crystal; space group; case; method; remark; CBM effective mass [m0]
rhombohedral ordered Mg0.5Cd0.5Te; R3m; +1.5% isotropic strain within the (0001) plane; DFT-LDA; -; 0.10
MgCd2HgTe4; Cm; +2.4% uniaxial strain along [001], other dimensions held; WC; -; 0.06
tetragonal ordered Ge0.25Si0.75O2; P-4; -; DFT (PBE); -; 1.02
trigonal InAl4GaN6; P3m1; -; DFT (PBEsol); -; 0.36
orthorhombic ZrGeO4; Cmmm; -; DFT-LDA; -; 0.38
α-quartz GeO2; P3_221; +3% isotropic strain within the (0001) plane; LAK; -; 0.40
rhombohedral ScInO3; R-3c; -; r2SCAN meta-GGA; -; 0.37
monoclinic GeSiN2O; Cc; -3% isotropic strain within the (010) plane; DFT-LDA; -; 0.49
orthorhombic ClF3; Cmc2_1; -; r2SCAN+rVV10; doubtful: it relaxed to a cell whose proportions differ from the given one's by over 8%; 6.15
Sn2SSe3; C2/m; +2% biaxial strain in the (100) plane; r2SCAN+rVV10; -; 0.28
monoclinic ordered Hf0.5Zr0.5GeO4; P2; -; r2SCAN meta-GGA; -; 0.50
orthorhombic ordered Sc0.625In0.375N; Pmm2; uniaxial strain ∥ [010]: +1.6%; r2SCAN meta-GGA; -; 0.37
tetragonal NbN; I4_1md; -; DFT (PBEsol); doubtful: the gap is so narrow that the bands may be inverted; 0.47
rhombohedral Sc2LaAlO6; R3; -; DFT (PBEsol); -; 1.21
hexagonal KGaGeO4; P6_3; -; DFT (PBEsol); -; 0.39
trigonal GaY2N3; P3m1; -; DFT-LDA; -; 0.20
rhombohedral ordered PbHf0.5Ti0.5O3; R3m; -; PW91; -; 1.24
ordered MoS0.5Se1.5; -; atomically thin sheet; GLLB-SC; -; 0.48
monoclinic LaYNb2O8; P2; +1.5% isotropic strain within the (100) plane; r2SCAN meta-GGA; -; 2.00
YLuSi2O7; C2; -; DFT (PBEsol); -; 0.48
rhombohedral Cs4InNbBr12; R-3m; uniaxial strain ∥ [11-20]: +0.8%; DFT (PBE); doubtful; 2.74
Sr2HfSnO6; C2/m; at 4 GPa; DFT (PBEsol); -; 0.39
hexagonal ordered ScGa0.5Al0.5O3; P-6m2; -; optB88-vdW; -; 0.58
Mg2Cd6S3Se5; Cm; -2% biaxial strain in the (001) plane; DFT (PBE); -; 0.12